DFT results

compound  space group  case  method  result
InAlP2  P-4m2  -  GFN1-xTB (tight binding)  Hill shear modulus 28.26 GPa; Young's modulus E in the Hill approximation 74.69 GPa; elastic stiffness constant C11 114.8 GPa; elastic stiffness constant C12 41.71 GPa; elastic stiffness constant C13 56.17 GPa; elastic stiffness constant C33 90.20 GPa
nickel aluminum carbide (Ni9Al3C)  No. 123  -1.2% biaxial strain in the (001) plane  PET-OMat-S (machine-learned potential)  strain energy Es 2.517 meV/atom; average of the two in-plane principal stresses (tension taken as positive) -3.101 GPa
SnGeSb4Te8  -  two-dimensional (2D) nanosheet  DFT (PBEsol)  E_vac − E_CBM 4.21 eV
niobium tungsten vanadium oxide (NbWV2O8)  No. 47  -  MACE-MPA-0 (machine-learned potential)  lowest optical phonon frequency at Γ (imaginary shown as negative) -189.4 1/cm